Computed values

Q: What does r²SCAN give for a free-standing [111] NW (diameter 0.59 nm) of CoSi in P213 (20 atoms per repeat, as Co10Si10) (remark: a lower magnetic state may have been missed; magnetic here, unlike the bulk, perhaps spuriously)?
A: The electronic density of states at the Fermi energy, N(E_F) is 0.360 states/(eV atom).

Q: What does PBEsol on rescaled r2SCAN geometries give for a freestanding 1.11-nm-thick (0001)-oriented thin film of MoP in P-6m2 (7 atomic layers, both faces Mo-terminated, with 5.5 O atoms/nm² adsorbed in an ordered layer on the top face)?
A: The electronic density of states D(E_F) per atom of the conducting material is 0.807 states/(eV atom).

Q: What does PBEsol on rescaled r2SCAN geometries give for a free-standing 0.9 nm thick (010) film of TiSi2 in Cmcm (6 atomic layers, both faces Si-terminated and cut 1.99 Å above the next Ti layer)?
A: The electronic density of states at the Fermi energy, N(E_F) is 0.693 states/(eV atom).

Task: estimate the LDA on PBEsol geometries result for randomly placed interstitial B atoms in Ir in Fm-3m (5.8 per 100 lattice sites).
Answer: electronic density of states at the Fermi energy, N(E_F) 0.92 states/(eV atom)

Q: What does PBEsol + non-self-consistent spin-orbit coupling on rescaled r2SCAN geometries give for a freestanding 0.59-nm-thick (101)-oriented thin film of WSi2 in I4/mmm (6 atomic layers, both faces Si-terminated and cut 0.99 Å above the next W layer)?
A: The electronic density of states at the Fermi energy, N(E_F) is 0.759 states/(eV atom).

Task: estimate the r²SCAN result for a freestanding 1.71-nm-thick (100)-oriented thin film of Rh in Fm-3m (9 atomic layers).
Answer: electronic density of states at the Fermi energy, N(E_F) 1.28 states/(eV atom)

Task: estimate the PBEsol on rescaled r2SCAN geometries result for a free-standing 1.07 nm diameter [111] nanowire of NiAl in Pm-3m (38 atoms per repeat, as Al19Ni19).
Answer: electronic density of states at the Fermi energy, N(E_F) 0.396 states/(eV atom)

Task: estimate the LDA on PBEsol geometries result for antisite disorder in Al3Ti in I4/mmm (D022 structure, long-range order parameter 0.89, where 1 is ordered and 0 random).
Answer: electronic density of states at the Fermi energy, N(E_F) 0.50 states/(eV atom) and ΔE per atom with respect to the ideal crystal 0.057 eV per atom